Calculated properties

## In4NP2As in P-4m2
PET-OMat-S (machine-learned potential) results
elastic constant C44: 41.30 GPa
Poisson's ratio (Hill average): 0.286
Vickers hardness (empirical estimate): 4.858 GPa
longitudinal speed of sound in a polycrystal: 4.519 km/s
transverse speed of sound in a polycrystal: 2.475 km/s
elastic Debye temperature: 284.4 K

## palladium(II) sulfide (PdS) in P4_2/mmc
PET-OMAD-S (machine-learned potential) results
elastic constant C44: 13.53 GPa
highest zone-centre vibration of the computed cell: 412.7 cm⁻¹
Poisson's ratio (Hill average): 0.420
longitudinal speed of sound in a polycrystal: 4.537 km/s
transverse speed of sound in a polycrystal: 1.688 km/s
elastic Debye temperature: 216.2 K

## LaTeF in P-6m2
PET-OMAD-S (machine-learned potential) results
elastic constant C44: 44.06 GPa
Poisson's ratio (Hill average): 0.232
longitudinal speed of sound in a polycrystal: 3.571 km/s
transverse speed of sound in a polycrystal: 2.110 km/s
elastic Debye temperature: 242.8 K

## CaAlLaAg in P4mm
PET-OMat-S (machine-learned potential) results
elastic constant C44: 27.13 GPa
Poisson's ratio (Hill average): 0.298
longitudinal speed of sound in a polycrystal: 3.710 km/s
transverse speed of sound in a polycrystal: 1.991 km/s
elastic Debye temperature: 221.4 K